DFT results

r²SCAN gives Ac₅O₄(TeO₃)₂I₃ in No. 12 a mean atoms-in-molecules (AIM) charge on Ac of 2.27 e, a mean atoms-in-molecules (AIM) charge on Te of 2.27 e, a mean atoms-in-molecules (AIM) charge on I of -0.71 e and a mean atoms-in-molecules (AIM) charge on O of -1.38 e.
r²SCAN predicts that La₇GdO₁₂ in No. 24 has a mean atoms-in-molecules (AIM) charge on La of 2.10 e, a mean atoms-in-molecules (AIM) charge on Gd of 2.12 e and a mean atoms-in-molecules (AIM) charge on O of -1.40 e.
r²SCAN gives YMg₆Al in No. 38 a mean atoms-in-molecules (AIM) charge on Al of -3.09 e.
r²SCAN gives HfTaO₃N in No. 4 a mean atoms-in-molecules (AIM) charge on Hf of 2.68 e, a mean atoms-in-molecules (AIM) charge on Ta of 2.89 e, a mean atoms-in-molecules (AIM) charge on O of -1.31 e and a mean atoms-in-molecules (AIM) charge on N of -1.64 e.
r²SCAN gives β-TiPt a mean atoms-in-molecules (AIM) charge on Ti of 1.57 e and a mean atoms-in-molecules (AIM) charge on Pt of -1.57 e.
r2SCAN+rVV10 gives Na₂AgSnCl₆ in No. 146 a mean atoms-in-molecules (AIM) charge on Na of 0.89 e, a mean atoms-in-molecules (AIM) charge on Ag of 0.67 e, a mean atoms-in-molecules (AIM) charge on Sn of 1.63 e and a mean atoms-in-molecules (AIM) charge on Cl of -0.68 e.
r²SCAN gives PbCm2Si2S8 in Cc a mean atoms-in-molecules (AIM) charge on Pb of 1.18 e, a mean net Bader charge per curium atom of 1.93 e, a mean atoms-in-molecules (AIM) charge on Si of 2.71 e and a mean atoms-in-molecules (AIM) charge on S of -1.31 e.
r2SCAN+rVV10 predicts that TlMnScTe3 in Cmcm has a mean atoms-in-molecules (AIM) charge on Tl of 0.53 e, a mean atoms-in-molecules (AIM) charge on Mn of 0.85 e, a mean atoms-in-molecules (AIM) charge on Sc of 1.69 e and a mean atoms-in-molecules (AIM) charge on Te of -1.02 e.
r²SCAN gives BiCoS₂ in No. 166 a mean atoms-in-molecules (AIM) charge on Bi of 0.45 e, a mean atoms-in-molecules (AIM) charge on Co of 0.81 e and a mean atoms-in-molecules (AIM) charge on S of -0.63 e.
r2SCAN+rVV10 gives C₂₂H₃₆CuN₆O₁₂ in No. 2 a mean atoms-in-molecules (AIM) charge on N of -1.32 e, a mean atoms-in-molecules (AIM) charge on H of 0.17 e, a mean atoms-in-molecules (AIM) charge on Cu of 1.24 e, a mean atoms-in-molecules (AIM) charge on C of 0.70 e and a mean atoms-in-molecules (AIM) charge on O of -1.25 e.
r²SCAN predicts that TlCuHfSeS₂ in No. 63 has a mean atoms-in-molecules (AIM) charge on Tl of 0.67 e, a mean atoms-in-molecules (AIM) charge on Cu of 0.40 e, a mean atoms-in-molecules (AIM) charge on Hf of 2.18 e, a mean atoms-in-molecules (AIM) charge on Se of -0.99 e and a mean atoms-in-molecules (AIM) charge on S of -1.13 e.
r2SCAN+U predicts that Ba₂LaMoO₆ in No. 14 has a mean atoms-in-molecules (AIM) charge on Ba of 1.58 e, a mean atoms-in-molecules (AIM) charge on La of 2.08 e, a mean atoms-in-molecules (AIM) charge on Mo of 2.67 e and a mean atoms-in-molecules (AIM) charge on O of -1.32 e.
r²SCAN gives Ba₄In₂Am₂O₁₁ in No. 38 a mean atoms-in-molecules (AIM) charge on Ba of 1.57 e, a mean atoms-in-molecules (AIM) charge on In of 1.83 e, a mean atoms-in-molecules (AIM) charge on Am of 2.28 e and a mean atoms-in-molecules (AIM) charge on O of -1.32 e.
r2SCAN+rVV10 gives K₂RaCl₄ in No. 63 a mean atoms-in-molecules (AIM) charge on K of 0.85 e, a mean atoms-in-molecules (AIM) charge on Ra of 1.65 e and a mean atoms-in-molecules (AIM) charge on Cl of -0.84 e.
r2SCAN+rVV10 predicts that Rb₃Re₂NCl₁₀ in No. 139 has a mean atoms-in-molecules (AIM) charge on Rb of 0.88 e, a mean atoms-in-molecules (AIM) charge on Re of 2.04 e, a mean atoms-in-molecules (AIM) charge on N of -0.89 e and a mean atoms-in-molecules (AIM) charge on Cl of -0.58 e.
r²SCAN gives Ga₃O₃(AsO₄) in No. 160 a mean atoms-in-molecules (AIM) charge on Ga of 2.03 e, a mean atoms-in-molecules (AIM) charge on As of 2.92 e and a mean atoms-in-molecules (AIM) charge on O of -1.29 e.
r²SCAN predicts that Ca4ZnIn in C2/c has a mean atoms-in-molecules (AIM) charge on Ca of 1.21 e, a mean atoms-in-molecules (AIM) charge on Zn of -1.89 e and a mean atoms-in-molecules (AIM) charge on In of -2.94 e.
r²SCAN gives TiRuAl in No. 63 a mean atoms-in-molecules (AIM) charge on Ti of 1.17 e, a mean atoms-in-molecules (AIM) charge on Ru of -2.05 e and a mean atoms-in-molecules (AIM) charge on Al of 0.88 e.
r²SCAN predicts that hexagonal Ga₂S₃ in No. 169 has a mean atoms-in-molecules (AIM) charge on Ga of 1.32 e and a mean atoms-in-molecules (AIM) charge on S of -0.88 e.
r²SCAN gives La₂RhCu₃Ge₄ in No. 115 a mean atoms-in-molecules (AIM) charge on La of 1.55 e, a mean atoms-in-molecules (AIM) charge on Rh of -0.77 e, a mean atoms-in-molecules (AIM) charge on Cu of -0.26 e and a mean atoms-in-molecules (AIM) charge on Ge of -0.39 e.
r2SCAN+U predicts that Ca2CrO4 in Pna21 has a mean atoms-in-molecules (AIM) charge on Ca of 1.60 e, a mean atoms-in-molecules (AIM) charge on Cr of 1.94 e and a mean atoms-in-molecules (AIM) charge on O of -1.28 e.
r²SCAN gives ordered Ba₀.₅Ca₀.₅Pt in No. 187 a mean atoms-in-molecules (AIM) charge on Ba of 1.18 e, a mean atoms-in-molecules (AIM) charge on Ca of 1.39 e and a mean atoms-in-molecules (AIM) charge on Pt of -1.29 e.
r²SCAN predicts that YbIr2Si2 in I4/mmm has a mean atoms-in-molecules (AIM) charge on Yb of 1.53 e, a mean atoms-in-molecules (AIM) charge on Ir of -1.61 e and a mean atoms-in-molecules (AIM) charge on Si of 0.84 e.
r²SCAN gives CaYPd₅Si₂ in No. 123 a mean atoms-in-molecules (AIM) charge on Ca of 1.34 e, a mean atoms-in-molecules (AIM) charge on Y of 1.85 e, a mean atoms-in-molecules (AIM) charge on Pd of -0.74 e and a mean atoms-in-molecules (AIM) charge on Si of 0.26 e.